Compound  Case  Method  Remark  Mean nitrogen-hafnium bond length to the surface [Å]  Mean Q_Bader of a molecule's largest adsorbed fragment [e]  Change in surface dipole moment per simulation cell from the uninhibited surface (positive when its positive end faces outward) [e Å]
amorphous HfO2 with a surface F density of 6.7 nm⁻²  full inhibitor layer of (dimethylamino)trimethylsilane (bound by SiMe3(NMe2) + F* → C2H6N* + SiC3H9F), lateral cell area 1.19 nm², 2.5 molecules per square nanometre  r²SCAN+rVV10  another form might fill its gaps; one patch of a glass that a learned potential made; the slab has a lower form; this layer may not form  2.29  -0.60  0.73